First-principles data

crystal & symmetry & system & method & neptunium isomer shift referenced to NpAl2 [mm/s] \\
\hline
monoclinic K2 Np1 Se4 Sn1 & No. 10 & 237Np nuclear gamma resonance (NGR) spectrum & r2SCAN+rVV10 & 2 \\